First-principles data

formula, symmetry, functional, mean atomic volume [Å3/atom]
tetragonal Rb2YBrF4, "P4/mmm, No. 123", r2SCAN+rVV10, 19.8